First-principles data

1. Sc3Al in P63/mmc: r2SCAN ratio of the two largest principal plasma energies (smaller/larger) 0.94, solar absorptance αs (flat surface) 46 %, visible light transmittance of a film 10 nm thick 31 %, plasmonic quality factor −ε1/ε2 at 633 nm 0.13, reflectivity at 633 nm 56 %, polarization contrast in reflectance at 633 nm 1 points
2. PrRe4Si2 in Cmmm: r2SCAN ratio of the two largest principal plasma energies (smaller/larger) 0.89, solar absorptance αs (flat surface) 52 %, visible light transmittance of a film 10 nm thick 32 %, plasmonic quality factor −ε1/ε2 at 633 nm 0.00, reflectivity at 633 nm 41 %, polarization contrast in reflectance at 633 nm 10 points
3. Hf2TaGe2 in P4/mbm: r2SCAN ratio of the two largest principal plasma energies (smaller/larger) 1, solar absorptance αs (flat surface) 48 %, visible light transmittance of a film 200 nm thick 0.00 %, plasmonic quality factor −ε1/ε2 at 555 nm 0.00, reflectivity at 555 nm 46 %, polarization contrast in reflectance at 555 nm 6 points
4. Co4Ni3 in R-3m: r2SCAN+rVV10 ratio of the two largest principal plasma energies (smaller/larger) 1, solar absorptance αs (flat surface) 28 %, plasmonic quality factor −ε1/ε2 at 800 nm 0.63, reflectivity at 800 nm 71 %, polarization contrast in reflectance at 800 nm 3 points
5. BiIn4Te3 in I4/mmm: r2SCAN+rVV10 ratio of the two largest principal plasma energies (smaller/larger) 1, solar absorptance αs (flat surface) 40 %, visible light transmittance of a film 200 nm thick 0.00 %, plasmonic quality factor −ε1/ε2 at 555 nm 0.00, reflectivity at 555 nm 52 %, polarization contrast in reflectance at 555 nm 1 points
6. SnAsTe3 in R3m: r2SCAN ratio of the two largest principal plasma energies (smaller/larger) 0.97, solar absorptance αs (flat surface) 33 %, visible light transmittance of a film 10 nm thick 9 %, plasmonic quality factor −ε1/ε2 at 633 nm 0.06, reflectivity at 633 nm 64 %, polarization contrast in reflectance at 633 nm 1 points
7. Y3IrO in Cmcm: r2SCAN ratio of the two largest principal plasma energies (smaller/larger) 0.97, solar absorptance αs (flat surface) 50 %, visible light transmittance of a film 10 nm thick 38 %, plasmonic quality factor −ε1/ε2 at 633 nm 0.00, reflectivity at 633 nm 45 %, polarization contrast in reflectance at 633 nm 14 points
8. Th2SI2 in R-3m: r2SCAN ratio of the two largest principal plasma energies (smaller/larger) 1, solar absorptance αs (flat surface) 54 %, visible light transmittance of a film 10 nm thick 53 %, plasmonic quality factor −ε1/ε2 at 633 nm 0.00, reflectivity at 633 nm 40 %, polarization contrast in reflectance at 633 nm 6 points
9. Ni20Al3B6 in Fm-3m: r2SCAN ratio of the two largest principal plasma energies (smaller/larger) 1, solar absorptance αs (flat surface) 39 %, visible light transmittance of a film 10 nm thick 28.6 %, plasmonic quality factor −ε1/ε2 at 555 nm 0.24, reflectivity at 555 nm 54 %, polarization contrast in reflectance at 555 nm 0 points
10. Pd5CuBi2 in Pmma: r2SCAN ratio of the two largest principal plasma energies (smaller/larger) 0.86, solar absorptance αs (flat surface) 38 %, visible light transmittance of a film 200 nm thick 0.00 %, plasmonic quality factor −ε1/ε2 at 555 nm 0.22, reflectivity at 555 nm 57 %, polarization contrast in reflectance at 555 nm 5 points
11. rock-salt tantalum(IV) carbide in Fm-3m: r2SCAN ratio of the two largest principal plasma energies (smaller/larger) 1, solar absorptance αs (flat surface) 30 %, visible light transmittance of a film 10 nm thick 46 %, plasmonic quality factor −ε1/ε2 at 633 nm 1.04, reflectivity at 633 nm 68 %, polarization contrast in reflectance at 633 nm 0 points
12. NaCl-type dysprosium monobismuthide: r2SCAN ratio of the two largest principal plasma energies (smaller/larger) 1, solar absorptance αs (flat surface) 58 %, visible light transmittance of a film 10 nm thick 32 %, plasmonic quality factor −ε1/ε2 at 532 nm 0.00, reflectivity at 532 nm 41 %, polarization contrast in reflectance at 532 nm 0 points
13. Ta4GaSi in P4/mcc: r2SCAN ratio of the two largest principal plasma energies (smaller/larger) 0.57, solar absorptance αs (flat surface) 45 %, visible light transmittance of a film 10 nm thick 19 %, plasmonic quality factor −ε1/ε2 at 633 nm 0.00, reflectivity at 633 nm 53 %, polarization contrast in reflectance at 633 nm 6 points
14. Co3NiSi8 in Pm-3m: r2SCAN ratio of the two largest principal plasma energies (smaller/larger) 1, solar absorptance αs (flat surface) 45 %, visible light transmittance of a film 10 nm thick 52 %, plasmonic quality factor −ε1/ε2 at 350 nm 0.00, reflectivity at 350 nm 43 %, polarization contrast in reflectance at 350 nm 0 points
15. Nb6Mo3Ru in P21/m: r2SCAN+rVV10 ratio of the two largest principal plasma energies (smaller/larger) 0.95, solar absorptance αs (flat surface) 32 %, visible light transmittance of a film 200 nm thick 0.00 %, plasmonic quality factor −ε1/ε2 at 555 nm 0.11, reflectivity at 555 nm 59 %, polarization contrast in reflectance at 555 nm 2 points
16. ScCu2 in I4/mmm: r2SCAN ratio of the two largest principal plasma energies (smaller/larger) 1, solar absorptance αs (flat surface) 49 %, visible light transmittance of a film 10 nm thick 29 %, plasmonic quality factor −ε1/ε2 at 350 nm 0.00, reflectivity at 350 nm 39 %, polarization contrast in reflectance at 350 nm 8 points
17. MgPd2Si in Fm-3m: r2SCAN ratio of the two largest principal plasma energies (smaller/larger) 1, solar absorptance αs (flat surface) 30 %, visible light transmittance of a film 10 nm thick 73 %, plasmonic quality factor −ε1/ε2 at 633 nm 2.03, reflectivity at 633 nm 72 %, polarization contrast in reflectance at 633 nm 0 points
18. AlB2-type manganese diboride: r2SCAN ratio of the two largest principal plasma energies (smaller/larger) 0.99, solar absorptance αs (flat surface) 46 %, visible light transmittance of a film 10 nm thick 30 %, plasmonic quality factor −ε1/ε2 at 633 nm 0.00, reflectivity at 633 nm 51 %, polarization contrast in reflectance at 633 nm 3 points
19. Ti4C3S in P63/mmc: r2SCAN+rVV10 ratio of the two largest principal plasma energies (smaller/larger) 0.98, solar absorptance αs (flat surface) 47 %, visible light transmittance of a film 10 nm thick 34 %, plasmonic quality factor −ε1/ε2 at 1550 nm 0.00, reflectivity at 1550 nm 64 %, polarization contrast in reflectance at 1550 nm 1 points
20. Ta2W in I4/mmm: r2SCAN ratio of the two largest principal plasma energies (smaller/larger) 1, solar absorptance αs (flat surface) 37 %, visible light transmittance of a film 10 nm thick 24 %, plasmonic quality factor −ε1/ε2 at 633 nm 0.00, reflectivity at 633 nm 51 %, polarization contrast in reflectance at 633 nm 1 points
21. TiTaMo in I4mm: r2SCAN+rVV10 ratio of the two largest principal plasma energies (smaller/larger) 1, solar absorptance αs (flat surface) 37 %, visible light transmittance of a film 10 nm thick 19 %, plasmonic quality factor −ε1/ε2 at 633 nm 0.02, reflectivity at 633 nm 56 %, polarization contrast in reflectance at 633 nm 11 points
22. Pr3ZrSb5 in P63/mcm: r2SCAN ratio of the two largest principal plasma energies (smaller/larger) 0.41, solar absorptance αs (flat surface) 49 %, visible light transmittance of a film 200 nm thick 0.00 %, plasmonic quality factor −ε1/ε2 at 555 nm 0.00, reflectivity at 555 nm 53 %, polarization contrast in reflectance at 555 nm 9 points
23. Mn5Al in Cmmm: r2SCAN ratio of the two largest principal plasma energies (smaller/larger) 1, solar absorptance αs (flat surface) 43 %, visible light transmittance of a film 10 nm thick 25 %, plasmonic quality factor −ε1/ε2 at 633 nm 0.02, reflectivity at 633 nm 54 %, polarization contrast in reflectance at 633 nm 0 points
24. Pr4SnTe3 in I4/mmm: r2SCAN ratio of the two largest principal plasma energies (smaller/larger) 1, solar absorptance αs (flat surface) 59 %, visible light transmittance of a film 10 nm thick 45 %, plasmonic quality factor −ε1/ε2 at 633 nm 0.00, reflectivity at 633 nm 32 %, polarization contrast in reflectance at 633 nm 4 points